Simulation summary

YIrP (space group Pnma, no. 62) by DFT (r2SCAN) → density ρ 10.14 g/cm^3, energy relative to competing phases 133 meV atom⁻¹, atomization energy per atom 6.10 eV/atom, electronic DOS g(E_F) 0.44 per eV per atom